Calculated properties

Compound	Symmetry	Method	Theoretical bandgap [eV]
Na$_2$CdGeO$_4$	I$\bar{4}$	DFT (PBEsol)	2.12